Simulation summary

DFT (r2SCAN) gives Nb5B6 [Cmmm, #65] (face: (0 1 0), rich: B) a γ_(010) (most stable termination, B-rich limit) of 2.90 J/m² and a work function of the most stable (010) termination in the B-rich limit of 5.37 eV.